Computed values

monoclinic ZrO2 (space group P21/c), C on O's site next to a vacancy of O, charge -1, spin 1/2, on the O site with 4 Zr at a mean 2.21 Å and the O site with 3 Zr at a mean 2.09 Å, about C1 symmetry, nucleus: Zr with 5 O at 2.07 to 2.32 Å and 1 C at 2.10 Å, 3.47 Å from the atom with the most spin by HSE06 (remark: not checked against measurements) -> ⁹¹Zr quadrupole coupling constant C_Q 44.9 MHz, EFG asymmetry parameter η 0.78
ordered Hf₀.₅Zr₀.₅O₂ (space group Pc, no. 7), Oᵢ–Oᵢ pair, polar orthorhombic phase, Hf and Zr in alternate (001) planes, charge -1, spin 1/2, about C1 symmetry, nucleus: Zr with 9 O at 2.04 to 2.82 Å, 2.1 Å from the atom with the most spin by DD-PBE0 on HSE06 geometries (remark: this charge is never the stable one) -> ⁹¹Zr quadrupole coupling constant C_Q 30.0 MHz, ∫(ρ↑ − ρ↓) dV over the atom's Voronoi cell -0.014 electrons